DFT results

Within ωB97X-D3(BJ), an intermediate of the gas-phase ligand exchange Rh(hfac)(CO)2 + BH3 → RhH(CO)2 + BH2OC(CF3)(CHC(CF3)(O)) (singlet, with both the old and the new bonds; hfac: hexafluoroacetylacetonate) is found to have a B-O distance (bond that the reaction forms) of 1.51 Å and a B-O Mayer bond order (bond that the reaction forms) of 0.78.
the third transition state in the aqueous cleavage of the B-O bond of B(OH)F-OSi(OH)3 (a cluster model of borosilicate glass) by water (helped by H3PO4) (3 further explicit waters, etchant at 1 mol/L, associative path; at this point: H transfer) was studied in B3LYP-D4/C-PCM, where its B-O distance (bond to the leaving group) equals 1.581 Å and its magnitude of the imaginary frequency equals 257 cm-1.
the second intermediate in the aqueous cleavage of the B-O bond of BF2-OSi(OH)3 (a cluster model of borosilicate glass) by HF with HCl (3 further explicit waters, etchant at 1 mol/L, its parts already together, associative path; at this point: adduct) was studied in B3LYP-D4/C-PCM, where its B-O distance (bond to the leaving group) equals 1.531 Å.